Relaxed structures from a DFT study of interstitial H in amorphous In-W-Zn oxide (In:W:Zn = 3:1:2)

They can include metastable forms and reference structures, such as a clean host or a free molecule. Learned potentials proposed many of the starting structures, and made any amorphous part.

A periodic cell (HIn30O95W10Zn20, charge +1), relaxed in r2SCAN:
156
Lattice="12.6361 0 0 0 12.6361 0 0 0 12.6361" pbc="T T T"
O 2.926 6.951 0.097
Zn 11.799 0.799 0.29
O 9.521 5.355 0.362
W 12.336 10.332 0.393
In 2.564 0.052 0.462
O 1.016 9.064 0.529
O 10.931 11.676 0.524
In 4.753 6.122 0.589
O 10.083 1.668 0.708
O 4.245 4.134 0.878
Zn 11.555 5.497 1.07
O 11.162 8.926 1.105
In 8.866 12.253 1.123
O 0.78 1.37 1.166
O 3.963 1.457 1.17
O 6.754 5.79 1.191
O 6.415 9.163 1.16
In 9.102 8.981 1.341
O 1.139 5.393 1.376
O 6.507 12.182 1.625
In 0.947 3.356 1.655
O 3.47 9.489 1.843
O 6.231 2.523 2.035
In 5.174 10.648 2.02
W 4.389 2.877 2.137
Zn 2.274 6.864 2.095
O 11.639 3.734 2.304
O 12.615 10.784 2.373
Zn 6.96 4.297 2.495
O 2.356 12.086 2.457
O 4.362 6.85 2.6
O 9.172 10.696 2.636
In 10.046 2.356 2.744
Zn 0.537 0.259 2.759
O 8.652 0.837 2.833
O 11.137 6.365 2.763
O 8.492 7.725 2.795
In 6.423 7.837 2.788
Zn 11.997 8.069 2.762
O 2.7 3.244 2.937
O 8.718 4.119 3.108
In 1.879 10.02 3.106
Zn 9.194 6.078 3.32
O 11.35 0.535 3.429
In 6.679 0.843 3.363
O 1.277 7.952 3.375
O 5.195 4.26 3.575
O 6.359 9.768 3.794
In 10.92 11.178 3.775
O 4.623 1.581 3.934
O 4.564 11.434 3.946
In 11.523 4.816 4.239
In 2.986 0.177 4.342
O 1.181 1.401 4.343
O 11.348 9.179 4.278
Zn 8.139 10.51 4.323
O 0.891 5.013 4.576
In 4.652 6.075 4.601
O 6.504 6.973 4.671
O 10.637 2.905 4.807
O 1.853 11.047 4.904
In 1.891 3.264 4.973
O 6.981 12.043 4.951
O 7.333 2.276 5.139
O 9.735 5.498 5.13
Zn 1.232 6.87 5.128
Zn 8.781 3.683 5.23
In 11.823 1.339 5.407
In 5.415 3.057 5.385
W 5.425 10.553 5.394
O 4.237 9.231 5.582
O 9.685 10.539 5.552
O 3.06 6.636 5.874
O 12.156 7.539 6.036
W 10.842 8.77 6.061
O 11.882 12.063 6.084
O 3.503 3.3 6.177
Zn 7.301 7.753 6.204
O 5.548 4.98 6.3
O 6.844 9.687 6.324
O 9.322 7.873 6.414
In 7.563 0.632 6.535
O 2.634 0.419 6.607
O 0.514 2.568 6.637
O 4.846 11.773 6.62
In 1.055 11.297 6.783
O 11.767 4.867 6.936
O 9.568 0.951 7.024
Zn 9.95 5.656 7.042
O 5.596 1.581 7.205
Zn 10.228 11.7 7.178
O 8.609 4.124 7.303
In 3.385 8.354 7.285
O 11.282 9.743 7.502
In 3.809 4.976 7.552
O 1.767 9.52 7.649
W 4.027 0.773 7.694
Zn 6.958 5.077 7.667
O 1.734 4.731 7.849
W 0.19 3.846 7.902
O 7.005 7.032 8.068
O 7.375 11.932 8.122
Zn 9.457 2.575 8.178
Zn 6.891 10.075 8.285
O 3.338 2.24 8.617
O 3.767 6.795 8.588
O 5.028 9.375 8.579
O 11.371 2.687 8.685
O 10.353 6.521 8.733
O 0.543 11.698 8.803
O 5.527 4.584 8.996
O 4.068 12.372 9.106
Zn 8.605 7.294 9.223
In 0.844 9.77 9.546
O 9.935 11.699 9.511
O 1.049 2.814 9.572
In 5.434 7.475 9.553
O 0.261 7.7 9.561
O 8.132 2.054 9.714
O 12.229 4.862 9.667
O 8.023 9.129 9.739
Zn 11.743 12.392 9.737
In 7.99 12.529 9.973
In 6.447 3.211 10.139
W 11.604 6.683 10.173
In 4.415 10.628 10.255
W 2.897 2.691 10.453
O 8.276 5.768 10.451
W 11.961 3.035 10.639
In 9.877 9.888 10.613
H 5.447 5.362 10.724
O 2.549 9.813 10.654
O 4.668 2.381 10.825
O 6.387 11.296 10.794
O 10.412 7.855 10.864
O 11.788 1.222 10.965
O 10.294 3.576 10.99
O 2.691 4.35 11.071
O 11.925 10.124 11.11
O 5.729 6.117 11.282
O 5.007 8.738 11.281
O 2.262 1.439 11.482
In 6.93 9.405 11.758
In 8.82 2.438 11.944
O 12.205 6.186 11.871
O 7.844 0.565 12.018
O 7.312 3.861 11.976
O 0.196 3.531 12.111
Zn 1.534 5.622 12.106
W 8.005 5.785 12.226
O 8.059 7.605 12.372
O 8.743 10.34 12.364
O 4.2 11.506 12.419
Zn 5.95 12.49 12.405
In 3.065 9.04 12.486
O 0.892 11.617 12.521

A periodic cell (HIn30O95W10Zn20, charge +1), relaxed in HSE06:
156
Lattice="12.6361 0 0 0 12.6361 0 0 0 12.6361" pbc="T T T"
O 2.951 6.95 0.118
Zn 11.791 0.797 0.261
O 9.522 5.348 0.339
W 12.35 10.324 0.369
In 2.56 0.049 0.462
O 1.016 9.068 0.504
O 10.939 11.665 0.542
In 4.773 6.114 0.599
O 10.079 1.674 0.7
O 4.275 4.133 0.9
Zn 11.568 5.475 1.05
O 11.176 8.934 1.11
In 8.864 12.243 1.102
O 0.777 1.37 1.151
O 3.922 1.486 1.182
O 6.764 5.751 1.169
O 6.34 9.142 1.168
In 9.13 8.946 1.337
O 1.138 5.375 1.358
In 0.948 3.346 1.635
O 6.472 12.179 1.656
O 3.451 9.512 1.851
O 6.216 2.504 2.048
Zn 2.288 6.847 2.097
In 5.161 10.645 2.056
W 4.382 2.877 2.152
O 11.651 3.705 2.305
O 0.002 10.776 2.354
Zn 6.966 4.271 2.486
O 2.368 12.089 2.46
O 4.392 6.843 2.606
O 9.137 10.679 2.595
Zn 0.556 0.253 2.738
In 10.048 2.337 2.738
O 11.142 6.344 2.741
Zn 12.021 8.041 2.742
O 8.657 0.819 2.812
O 8.475 7.693 2.757
In 6.422 7.861 2.811
O 2.697 3.282 2.923
O 8.722 4.093 3.121
In 1.873 10.027 3.12
Zn 9.207 6.068 3.329
O 11.375 0.503 3.434
In 6.691 0.854 3.37
O 1.294 7.952 3.364
O 5.195 4.255 3.582
In 10.904 11.151 3.635
O 6.357 9.783 3.809
O 4.6 1.588 3.932
O 4.546 11.419 3.977
In 11.528 4.793 4.207
O 11.338 9.18 4.222
In 2.982 0.17 4.345
O 1.221 1.439 4.317
Zn 8.134 10.56 4.309
O 0.878 5.019 4.573
In 4.676 6.072 4.605
O 6.502 6.999 4.681
O 10.659 2.876 4.79
O 1.809 11.062 4.907
In 1.917 3.302 4.952
O 6.96 12.059 4.959
O 7.304 2.26 5.148
O 9.774 5.48 5.125
Zn 1.246 6.871 5.123
Zn 8.797 3.655 5.236
In 11.924 1.366 5.349
In 5.402 3.056 5.383
W 5.428 10.558 5.413
O 9.735 10.601 5.46
O 4.257 9.24 5.616
O 3.083 6.646 5.863
O 12.168 7.588 6.012
W 10.858 8.802 6.004
O 3.504 3.344 6.167
Zn 7.31 7.777 6.217
O 11.948 12.205 6.221
O 5.559 4.975 6.293
O 6.855 9.716 6.333
O 9.341 7.925 6.355
O 2.643 0.401 6.61
In 7.488 0.625 6.573
O 0.547 2.626 6.615
O 4.851 11.766 6.629
In 1.052 11.285 6.814
O 11.821 4.908 6.965
Zn 9.98 5.634 7.039
Zn 10.23 11.766 7.046
O 9.456 0.938 7.093
O 5.552 1.577 7.209
O 8.618 4.126 7.295
In 3.392 8.356 7.296
O 11.287 9.804 7.411
In 3.826 4.994 7.542
W 4.01 0.749 7.712
Zn 6.961 5.08 7.671
O 1.784 9.518 7.665
W 0.219 3.86 7.905
O 1.762 4.733 7.896
O 7.012 7.038 8.076
Zn 9.444 2.575 8.202
O 7.296 11.948 8.172
Zn 6.881 10.077 8.315
O 3.305 2.196 8.622
O 3.795 6.8 8.574
O 5.023 9.371 8.6
O 11.386 2.714 8.661
O 10.352 6.525 8.731
O 0.551 11.657 8.847
O 5.532 4.57 8.991
O 4.054 12.337 9.102
Zn 8.605 7.296 9.242
O 0.246 7.71 9.548
O 1.039 2.826 9.574
In 5.44 7.484 9.557
In 0.88 9.757 9.571
O 9.902 11.698 9.631
O 8.094 2.047 9.745
O 12.218 4.87 9.671
Zn 11.719 12.366 9.722
O 8.014 9.123 9.771
In 7.974 12.524 9.992
In 6.431 3.22 10.161
W 11.605 6.69 10.159
In 4.423 10.622 10.278
W 2.88 2.686 10.451
O 8.259 5.762 10.463
W 11.943 3.035 10.619
H 5.43 5.369 10.715
O 2.57 9.785 10.678
In 9.857 9.88 10.653
O 4.646 2.395 10.803
O 10.413 7.85 10.85
O 6.387 11.278 10.834
O 11.793 1.23 10.933
O 10.272 3.541 10.95
O 2.673 4.326 11.086
O 11.92 10.096 11.129
O 5.71 6.115 11.276
O 5.013 8.733 11.284
O 2.263 1.438 11.476
O 12.212 6.205 11.845
In 6.919 9.389 11.79
In 8.812 2.421 11.937
O 7.847 0.55 12.04
O 7.324 3.852 11.975
O 0.141 3.527 12.1
Zn 1.544 5.644 12.099
W 8.007 5.774 12.229
O 8.049 7.587 12.388
O 8.73 10.305 12.397
O 4.18 11.518 12.412
Zn 5.944 12.471 12.431
In 3.086 9.031 12.506
O 0.888 11.616 12.522

A periodic cell (HIn30O95W10Zn20, charge +1), relaxed in r2SCAN:
156
Lattice="12.6361 0 0 0 12.6361 0 0 0 12.6361" pbc="T T T"
O 2.971 7.039 0.097
Zn 11.729 0.858 0.25
O 0.975 9.062 0.334
W 12.354 10.38 0.355
O 10.89 11.684 0.437
In 2.601 0.088 0.467
O 9.612 5.391 0.48
O 9.994 1.705 0.608
In 4.935 6.626 0.623
O 4.529 4.348 0.741
O 3.843 1.697 1.034
O 5.989 8.723 1.026
O 0.75 1.391 1.103
Zn 11.662 5.539 1.099
O 11.235 8.909 1.086
In 8.837 12.274 1.096
O 1.152 5.424 1.346
O 6.925 5.835 1.377
In 9.229 9.019 1.364
In 0.95 3.37 1.612
O 6.513 12.04 1.61
O 3.346 9.419 1.844
O 6.212 2.513 1.966
W 4.42 3.06 2.006
In 5.088 10.552 1.96
Zn 2.341 6.902 2.091
O 11.656 3.738 2.293
O 12.609 10.802 2.319
O 2.344 12.118 2.439
Zn 6.996 4.221 2.597
O 9.207 10.734 2.637
Zn 0.525 0.293 2.705
In 10.019 2.38 2.664
O 4.376 6.854 2.686
O 8.596 0.877 2.784
O 2.757 3.427 2.841
O 11.145 6.377 2.785
O 8.549 7.803 2.818
Zn 12.024 8.068 2.761
In 6.487 7.841 2.905
O 8.766 4.142 3.109
In 1.844 10.037 3.121
In 6.612 0.791 3.29
O 11.332 0.559 3.359
Zn 9.207 6.119 3.352
O 1.281 7.953 3.364
O 5.224 4.249 3.557
O 6.365 9.784 3.67
In 10.942 11.208 3.811
O 4.607 1.579 3.851
O 4.538 11.397 3.907
In 11.505 4.806 4.242
In 2.993 0.2 4.307
O 1.193 1.447 4.264
O 11.376 9.196 4.26
Zn 8.145 10.498 4.314
O 0.878 5.018 4.54
In 4.691 6.043 4.639
O 6.582 6.881 4.715
O 10.611 2.908 4.763
In 1.898 3.29 4.905
O 1.849 11.076 4.883
O 6.948 12.018 4.904
O 7.325 2.267 5.112
O 9.718 5.506 5.143
Zn 1.25 6.857 5.094
Zn 8.779 3.667 5.243
W 5.409 10.521 5.343
In 11.787 1.346 5.357
In 5.388 3 5.357
O 4.261 9.156 5.487
O 9.683 10.504 5.552
O 3.072 6.597 5.864
O 12.184 7.532 6
W 10.874 8.764 6.042
O 11.87 12.038 5.957
O 3.48 3.291 6.142
O 6.869 9.627 6.202
O 5.554 4.902 6.336
Zn 7.346 7.67 6.263
In 7.582 0.6 6.472
O 9.364 7.871 6.462
O 2.634 0.404 6.58
O 0.485 2.559 6.58
O 4.809 11.669 6.6
In 1.034 11.307 6.75
O 9.604 0.913 6.906
O 11.77 4.888 6.879
O 5.56 1.494 7.102
Zn 9.935 5.634 7.057
In 3.413 8.333 7.244
Zn 10.238 11.672 7.167
O 8.628 4.083 7.311
O 11.378 9.748 7.449
In 3.778 4.971 7.544
O 1.86 9.594 7.645
W 4.017 0.738 7.681
W 0.156 3.832 7.845
O 1.72 4.684 7.827
Zn 6.939 4.889 7.771
O 7.361 11.855 8.032
O 7.073 6.902 8.085
Zn 9.428 2.475 8.166
Zn 6.963 9.97 8.19
O 5.131 9.176 8.434
O 3.327 2.192 8.614
O 11.344 2.736 8.64
O 3.642 6.791 8.593
O 0.482 11.739 8.745
O 10.38 6.489 8.755
O 5.43 4.752 9.075
O 4.095 12.314 9.077
Zn 8.646 7.291 9.212
O 9.899 11.636 9.432
O 0.997 2.799 9.544
In 5.426 7.152 9.54
O 0.318 7.742 9.518
In 0.85 9.826 9.505
O 12.258 4.881 9.639
O 8.359 1.893 9.687
O 8.049 9.092 9.726
Zn 11.688 12.359 9.768
In 7.929 12.497 9.89
In 4.474 10.44 9.987
W 11.677 6.721 10.158
H 9.04 4.999 10.312
W 2.774 2.623 10.42
O 8.427 5.734 10.512
W 11.887 3.093 10.602
In 9.851 9.904 10.636
O 2.573 9.95 10.599
O 6.33 11.178 10.736
O 10.492 7.896 10.845
O 11.682 1.274 10.906
O 4.552 2.398 10.887
O 10.231 3.707 10.93
In 5.635 4.114 11.032
O 11.912 10.243 11.042
O 2.63 4.277 11.113
O 4.976 8.63 11.126
O 2.187 1.287 11.37
O 5.982 6.139 11.491
In 8.741 2.337 11.707
In 6.881 9.284 11.716
O 12.279 6.216 11.838
O 7.771 0.465 11.986
O 0.12 3.523 12.089
O 7.429 3.925 12.114
Zn 1.631 5.695 12.106
O 8.163 7.602 12.376
In 3.04 9.152 12.428
O 8.646 10.275 12.398
Zn 5.96 12.348 12.361
W 8.047 5.797 12.479
O 0.928 11.637 12.532
O 4.213 11.412 12.619

A periodic cell (HIn30O95W10Zn20, charge +1), relaxed in HSE06:
156
Lattice="12.6361 0 0 0 12.6361 0 0 0 12.6361" pbc="T T T"
O 4.194 11.397 0.02
O 2.987 7.053 0.11
Zn 11.741 0.85 0.228
W 12.367 10.379 0.34
O 1.014 9.107 0.394
In 2.597 0.084 0.476
O 9.588 5.386 0.453
O 10.902 11.672 0.455
O 10.007 1.703 0.613
In 4.921 6.523 0.615
O 4.474 4.335 0.838
O 5.977 8.748 1.028
O 0.757 1.405 1.097
O 3.841 1.682 1.054
Zn 11.66 5.519 1.08
O 11.248 8.92 1.083
In 8.843 12.27 1.093
O 1.147 5.42 1.335
O 6.913 5.793 1.349
In 9.249 9.007 1.371
In 0.954 3.374 1.599
O 6.498 12.045 1.646
O 3.358 9.422 1.887
O 6.195 2.496 1.991
W 4.402 3.029 2.046
In 5.086 10.558 1.989
Zn 2.355 6.915 2.09
O 11.664 3.719 2.292
O 12.62 10.809 2.326
O 2.353 12.116 2.446
Zn 6.99 4.197 2.595
O 9.196 10.73 2.606
Zn 0.544 0.288 2.681
In 10.024 2.367 2.664
O 4.401 6.841 2.67
Zn 12.043 8.047 2.74
O 8.602 0.871 2.774
O 11.145 6.363 2.762
O 8.522 7.762 2.755
O 2.732 3.402 2.855
In 6.471 7.859 2.882
O 8.761 4.115 3.129
In 1.836 10.041 3.125
O 11.352 0.552 3.341
In 6.626 0.804 3.307
Zn 9.213 6.11 3.359
O 1.289 7.951 3.365
O 5.213 4.234 3.574
O 6.36 9.784 3.69
In 10.941 11.203 3.725
O 4.59 1.576 3.867
O 4.535 11.389 3.932
In 11.511 4.789 4.207
O 11.359 9.192 4.215
In 2.993 0.181 4.314
O 1.225 1.461 4.259
Zn 8.13 10.542 4.284
O 0.866 5.012 4.552
In 4.713 6.047 4.62
O 6.578 6.916 4.695
O 10.642 2.881 4.755
In 1.92 3.309 4.898
O 1.835 11.07 4.891
O 6.932 12.03 4.917
O 7.296 2.244 5.136
O 9.762 5.488 5.134
Zn 1.259 6.853 5.09
Zn 8.802 3.628 5.244
In 11.903 1.37 5.282
In 5.375 2.997 5.363
W 5.411 10.527 5.36
O 4.276 9.168 5.52
O 9.706 10.55 5.46
O 3.095 6.608 5.851
O 12.197 7.583 5.997
W 10.882 8.788 5.99
O 11.918 12.112 5.97
O 3.48 3.326 6.141
Zn 7.349 7.708 6.244
O 6.873 9.66 6.22
O 5.556 4.913 6.295
O 9.376 7.911 6.389
In 7.507 0.584 6.522
O 2.633 0.385 6.592
O 0.513 2.591 6.576
O 4.811 11.67 6.603
In 1.024 11.289 6.765
O 11.825 4.912 6.914
O 9.496 0.885 6.99
Zn 9.971 5.606 7.049
Zn 10.253 11.723 7.01
O 5.516 1.493 7.126
O 8.641 4.078 7.29
In 3.416 8.348 7.255
O 11.345 9.815 7.369
In 3.781 5.011 7.498
W 3.992 0.717 7.704
Zn 6.96 4.937 7.694
O 1.868 9.6 7.671
W 0.184 3.832 7.858
O 1.746 4.67 7.876
O 7.081 6.933 8.076
O 7.283 11.87 8.098
Zn 9.408 2.475 8.202
Zn 6.96 9.971 8.222
O 5.12 9.181 8.447
O 3.287 2.147 8.629
O 11.353 2.752 8.63
O 3.663 6.799 8.575
O 10.377 6.492 8.745
O 0.454 11.704 8.764
O 5.456 4.768 8.993
O 4.071 12.277 9.076
Zn 8.644 7.29 9.234
In 5.432 7.16 9.531
O 0.291 7.765 9.504
In 0.888 9.833 9.543
O 0.983 2.807 9.558
O 12.247 4.89 9.643
O 9.864 11.649 9.595
O 8.306 1.908 9.725
Zn 11.646 12.386 9.725
O 8.045 9.092 9.753
In 7.919 12.5 9.924
In 4.486 10.425 10.006
W 11.672 6.73 10.137
H 9.042 4.982 10.326
W 2.77 2.653 10.428
O 8.393 5.691 10.496
W 11.873 3.106 10.594
O 2.598 9.925 10.639
In 9.843 9.891 10.682
O 4.55 2.476 10.846
O 10.47 7.877 10.823
O 6.314 11.174 10.786
O 11.677 1.294 10.888
O 10.216 3.701 10.901
In 5.792 4.072 10.862
O 2.581 4.28 11.123
O 5 8.606 11.117
O 11.928 10.166 11.087
O 2.224 1.327 11.394
O 5.961 6.08 11.472
In 8.757 2.319 11.727
In 6.875 9.278 11.738
O 12.278 6.245 11.81
O 7.782 0.454 12.015
O 0.066 3.533 12.089
O 7.439 3.894 12.102
Zn 1.626 5.733 12.104
O 8.132 7.569 12.351
O 8.643 10.239 12.424
Zn 5.958 12.335 12.402
W 8.027 5.784 12.466
In 3.086 9.16 12.474
O 0.909 11.661 12.527

A periodic cell (HIn30O95W10Zn20, charge +1), relaxed in r2SCAN:
156
Lattice="12.6361 0 0 0 12.6361 0 0 0 12.6361" pbc="T T T"
O 0.797 8.769 0.007
O 1.23 11.227 0.058
O 2.974 7.272 0.179
Zn 11.721 0.948 0.272
W 12.336 10.309 0.433
O 11.075 11.684 0.407
In 2.593 0.123 0.519
O 9.469 5.39 0.543
In 4.924 6.782 0.521
O 9.96 1.644 0.636
O 4.49 4.352 0.756
O 0.798 1.448 1.024
O 5.987 8.829 1.035
O 3.848 1.707 1.059
Zn 11.389 5.438 1.111
O 11.245 8.858 1.1
In 8.789 12.27 1.093
In 9.216 8.964 1.339
In 1.001 3.55 1.419
O 1.096 5.632 1.432
O 6.802 5.97 1.375
O 6.483 12.142 1.54
O 3.306 9.504 1.912
In 5.091 10.615 1.86
O 6.192 2.533 1.977
W 4.401 3.099 2.031
O 11.677 3.717 2.203
Zn 2.468 6.941 2.232
O 12.634 10.642 2.32
Zn 6.972 4.304 2.405
O 2.259 12.19 2.511
O 9.273 10.733 2.587
Zn 0.566 0.536 2.746
In 9.987 2.384 2.653
O 4.394 6.874 2.708
O 8.612 0.836 2.829
O 2.683 3.433 2.805
O 11.092 6.367 2.8
In 6.517 7.736 2.81
Zn 12.047 8.007 2.84
O 8.582 7.874 2.92
O 8.707 4.133 3.087
In 1.872 10.075 3.243
In 6.608 0.821 3.285
O 11.375 0.544 3.361
Zn 9.15 6.118 3.351
O 1.295 7.992 3.438
O 5.181 4.24 3.568
O 6.424 9.736 3.621
In 10.998 11.2 3.821
O 4.605 1.577 3.906
O 4.574 11.389 3.866
In 11.495 4.803 4.209
In 3.023 0.22 4.348
O 11.381 9.191 4.285
Zn 8.236 10.507 4.26
O 1.205 1.448 4.389
O 0.846 5.049 4.586
O 10.608 2.908 4.706
In 4.7 6.033 4.668
O 6.57 6.906 4.703
In 1.879 3.325 4.897
O 6.984 11.979 4.877
O 1.966 11.097 4.992
O 7.327 2.242 5.077
O 9.693 5.483 5.122
Zn 8.742 3.671 5.189
Zn 1.258 6.877 5.156
W 5.52 10.381 5.171
In 11.712 1.334 5.425
In 5.388 3.002 5.388
O 4.288 9.138 5.449
O 9.704 10.513 5.566
O 3.084 6.622 5.883
O 12.183 7.558 6.036
O 11.911 12.005 5.963
O 3.461 3.377 6.129
W 10.861 8.77 6.072
O 6.898 9.582 6.189
Zn 7.345 7.592 6.282
In 7.667 0.587 6.414
O 5.596 4.889 6.365
O 9.364 7.844 6.468
O 4.883 11.582 6.549
O 0.377 2.596 6.617
O 2.712 0.431 6.681
In 1.072 11.313 6.812
O 9.695 0.933 6.858
O 11.743 4.974 6.86
Zn 9.856 5.639 7.033
O 5.651 1.474 7.076
Zn 10.305 11.663 7.229
O 8.631 4.045 7.275
In 3.455 8.309 7.274
O 11.339 9.732 7.508
W 4.275 0.377 7.555
In 3.821 4.909 7.606
O 1.834 9.512 7.63
W 0.101 3.922 7.834
O 1.702 4.688 7.848
Zn 6.948 4.782 7.858
O 7.345 11.895 8.018
O 7.098 6.828 8.096
Zn 9.425 2.475 8.169
Zn 6.979 9.983 8.168
O 5.164 9.157 8.389
O 3.709 6.74 8.601
O 3.666 2.013 8.694
O 11.324 2.796 8.715
O 10.37 6.48 8.735
O 0.552 11.709 8.782
O 5.457 4.595 9.131
O 4.214 12.181 9.105
Zn 8.617 7.298 9.248
O 9.949 11.693 9.356
O 1.04 2.654 9.454
In 0.875 9.758 9.523
O 12.272 4.843 9.644
In 5.486 7.06 9.568
O 0.287 7.667 9.623
O 8.382 1.905 9.691
O 8.1 9.15 9.674
Zn 11.78 12.274 9.892
In 7.977 12.496 9.885
In 4.559 10.327 10.039
W 2.667 2.305 10.148
H 5.607 1.551 10.247
W 11.56 6.699 10.168
O 2.65 9.794 10.531
W 11.871 3.11 10.632
O 8.455 5.844 10.585
In 9.888 9.967 10.57
O 10.47 7.978 10.808
O 6.359 11.219 10.773
O 11.754 1.272 10.916
O 3.27 3.751 10.962
O 11.942 10.369 10.996
O 5.314 1.77 11.141
O 5.166 8.544 11.091
O 2.437 0.901 11.172
In 5.456 3.953 11.155
O 10.321 3.636 11.25
O 5.935 6.031 11.476
In 8.645 2.373 11.743
In 6.963 9.361 11.735
O 0.394 3.5 11.934
O 11.968 6.117 11.887
O 7.873 0.435 11.962
O 7.341 3.926 12.205
W 8.005 5.828 12.312
Zn 5.863 12.635 12.253
O 8.76 10.329 12.393
Zn 1.073 6.814 12.535
O 8.14 7.681 12.481
In 2.857 9.412 12.521
O 4.189 11.404 12.629

A periodic cell (HIn30O95W10Zn20, charge +1), relaxed in HSE06:
156
Lattice="12.6361 0 0 0 12.6361 0 0 0 12.6361" pbc="T T T"
O 0.798 8.775 0.029
O 4.175 11.411 0.034
O 1.224 11.232 0.067
O 2.992 7.303 0.182
Zn 11.713 0.959 0.263
W 12.335 10.312 0.431
O 11.09 11.68 0.409
In 2.586 0.126 0.539
O 9.445 5.384 0.514
In 4.93 6.799 0.513
O 9.95 1.65 0.64
O 4.47 4.33 0.787
O 0.792 1.462 1.03
O 5.973 8.832 1.028
O 3.83 1.706 1.091
Zn 11.368 5.431 1.086
O 11.235 8.876 1.086
In 8.762 12.273 1.098
In 9.215 8.96 1.33
In 0.997 3.558 1.412
O 1.119 5.626 1.413
O 6.792 5.963 1.362
O 6.478 12.141 1.558
O 3.3 9.523 1.936
In 5.09 10.614 1.87
O 6.17 2.532 2
W 4.383 3.093 2.049
O 11.672 3.713 2.188
Zn 2.482 6.954 2.225
O 0.001 10.628 2.312
Zn 6.965 4.298 2.403
O 2.25 12.192 2.525
In 9.972 2.385 2.648
O 9.257 10.736 2.565
Zn 0.572 0.553 2.747
O 4.411 6.874 2.703
O 8.602 0.844 2.818
O 2.665 3.431 2.809
O 11.097 6.36 2.778
In 6.511 7.743 2.802
Zn 12.052 8.003 2.827
O 8.568 7.862 2.886
O 8.701 4.126 3.096
In 6.604 0.831 3.293
In 1.858 10.079 3.254
O 11.386 0.519 3.371
Zn 9.163 6.123 3.363
O 1.3 7.994 3.431
O 5.155 4.234 3.58
O 6.412 9.737 3.622
In 10.982 11.189 3.772
O 4.59 1.567 3.924
O 4.57 11.382 3.877
In 11.5 4.784 4.168
O 11.374 9.2 4.258
Zn 8.225 10.529 4.251
In 3.017 0.208 4.354
O 1.214 1.463 4.398
O 0.83 5.038 4.594
O 10.63 2.885 4.684
In 4.71 6.034 4.661
O 6.566 6.914 4.692
In 1.89 3.337 4.894
O 6.972 11.986 4.876
O 1.943 11.1 4.999
O 7.302 2.234 5.09
O 9.738 5.463 5.115
Zn 1.261 6.871 5.145
Zn 8.758 3.648 5.193
W 5.518 10.387 5.171
In 11.773 1.341 5.394
In 5.372 2.996 5.388
O 4.301 9.152 5.464
O 9.726 10.537 5.522
O 3.099 6.636 5.867
O 12.183 7.597 6.018
W 10.862 8.789 6.043
O 11.931 12.056 6.022
O 3.457 3.393 6.128
O 6.904 9.604 6.175
Zn 7.347 7.608 6.27
In 7.63 0.582 6.427
O 5.591 4.882 6.354
O 9.376 7.863 6.431
O 4.89 11.587 6.54
O 0.377 2.625 6.618
O 2.721 0.415 6.694
In 1.065 11.295 6.831
O 9.628 0.927 6.882
O 11.796 5.009 6.903
Zn 9.887 5.618 7.027
O 5.624 1.469 7.09
Zn 10.307 11.694 7.204
O 8.64 4.043 7.268
In 3.461 8.313 7.273
O 11.325 9.752 7.465
W 4.272 0.356 7.563
In 3.829 4.92 7.593
O 1.853 9.513 7.653
Zn 6.953 4.794 7.835
W 0.124 3.928 7.85
O 1.727 4.668 7.886
O 7.312 11.909 8.045
O 7.102 6.837 8.09
Zn 9.421 2.469 8.181
Zn 6.973 9.99 8.171
O 5.157 9.167 8.372
O 3.735 6.742 8.578
O 3.655 1.972 8.717
O 11.338 2.813 8.716
O 10.374 6.47 8.744
O 0.562 11.678 8.805
O 5.462 4.601 9.123
O 4.207 12.143 9.091
Zn 8.624 7.308 9.243
O 9.944 11.685 9.386
O 1.039 2.655 9.47
In 5.499 7.028 9.559
O 0.282 7.677 9.623
In 0.915 9.757 9.552
O 8.389 1.891 9.712
O 12.277 4.845 9.655
O 8.116 9.162 9.673
Zn 11.78 12.262 9.895
In 7.982 12.492 9.894
In 4.573 10.294 10.034
H 5.594 1.539 10.246
W 2.661 2.301 10.154
W 11.566 6.706 10.16
W 11.865 3.112 10.629
O 8.413 5.859 10.588
O 2.676 9.782 10.567
In 9.895 9.963 10.581
O 10.475 7.974 10.789
O 6.347 11.206 10.791
O 11.757 1.282 10.904
O 3.286 3.735 10.951
O 5.222 8.514 11.049
O 11.948 10.35 11.013
O 5.343 1.773 11.144
In 5.469 3.94 11.13
O 2.445 0.921 11.195
O 10.319 3.622 11.239
O 5.912 6.004 11.485
In 8.639 2.364 11.747
In 6.976 9.353 11.726
O 0.371 3.502 11.932
O 11.971 6.133 11.87
O 7.881 0.422 11.966
O 7.34 3.918 12.188
W 7.981 5.825 12.306
Zn 5.861 12.62 12.26
O 8.762 10.313 12.39
Zn 1.093 6.814 12.524
O 8.125 7.67 12.488
In 2.839 9.439 12.56
